Q: What does HSE06 on r2SCAN geometries give for In2O3 (Ia-3) with Nb on 6.25% of the In sites (1.9×10²¹ cm⁻³) (periodic array of neutral dopants, site beside 6 O, at the undoped r2SCAN lattice, site symmetry 2, no spin-orbit coupling) (remark: not checked against measurements; another form is close in energy, and other methods may prefer it)?
A: The mean energy of the third-lowest majority-spin Nb d level in the conduction band (above the valence band edge) is 5.93 eV, the bottom of the third-lowest majority-spin Nb d level in the conduction band (above the valence band edge) is 5.88 eV, the top of the third-lowest majority-spin Nb d level in the conduction band (above the valence band edge) is 5.96 eV, the filling of the third-lowest majority-spin Nb d level in the conduction band is 0.0 % and the share on Nb of the third-lowest majority-spin Nb d level in the conduction band is 51 %.

Task: estimate the TASK on r2SCAN geometries result for monoclinic Ga$_{2}$O$_{3}$ (β phase, C2/m) with a substitutional Nb density of 9.5×10²⁰/cm³ (2.5% of the Ga lattice sites) (periodic array of neutral dopants, site beside 6 O, at the undoped r2SCAN lattice, site symmetry m, no spin-orbit coupling) (remark: not checked against measurements; its carriers are neither clearly free nor bound).
Answer: mean energy of the third-lowest majority-spin Nb d level in the conduction band (above the valence band edge) 5.20 eV, bottom of the third-lowest majority-spin Nb d level in the conduction band (above the valence band edge) 5.19 eV, top of the third-lowest majority-spin Nb d level in the conduction band (above the valence band edge) 5.21 eV, filling of the third-lowest majority-spin Nb d level in the conduction band 0.0 % and share on Nb of the third-lowest majority-spin Nb d level in the conduction band 81 %

Q: What does TASK on r2SCAN geometries give for R3m InGaZnO$_{4}$ with 11.1% of the In atoms replaced by Nb (1.4×10²¹ cm⁻³) (crystal with Ga and Zn in separate layers, periodic array of neutral dopants, at the undoped r2SCAN lattice, site symmetry m, no spin-orbit coupling) (remark: not checked against measurements; another form is close in energy, and other methods may prefer it; dopant states pin the Fermi level, so the carrier count is an estimate)?
A: The mean energy of the third-lowest majority-spin Nb d level in the conduction band (above the valence band edge) is 3.75 eV, the bottom of the third-lowest majority-spin Nb d level in the conduction band (above the valence band edge) is 3.62 eV, the top of the third-lowest majority-spin Nb d level in the conduction band (above the valence band edge) is 3.82 eV, the filling of the third-lowest majority-spin Nb d level in the conduction band is 3.0 % and the share on Nb of the third-lowest majority-spin Nb d level in the conduction band is 77 %.